Q: What does PBEsol give for Hg₂MgTe₃ (space group Cmc2₁, No. 36)?
A: The enthalpy of formation is -0.4 eV/atom.